Simulation summary

TASK predicts that an O vacancy with added 2 H near the interface of orthorhombic Hf0.5Zr0.5O2(100) on amorphous SiO2 (0.3 Å into the orthorhombic Hf0.5Zr0.5O2 from interface 1) (remark: one site in one model; a metastable level in HSE06; includes a wider rearrangement of the stack; the same calculation in HSE06 missed its lab check) has a transition level above valence band of orthorhombic Hf0.5Zr0.5O2 (+2/+1) of 4.33 eV and a transition level above valence band of orthorhombic Hf0.5Zr0.5O2 (+1/0) of 2.69 eV.